{"formula": "a-InGaZnO4 obtained at a quenching rate of 270 K ps⁻¹", "case": "Zn atom (bonded to 4 O; 3.11 Å from the defect) at an O vacancy (charge +2; the missing O was bonded to 1 In, 1 Ga and 1 Zn; nearest metals Zn at 2.0 Å, In at 2.3 Å, Ga at 2.5 Å, Zn at 3.1 Å and In at 3.3 Å)", "xc": "LAK on r²SCAN geometries", "remark": "such values missed their lab check; a learned potential made the glass", "quadrupole coupling C_Q of ⁶⁷Zn [MHz]": 19.7}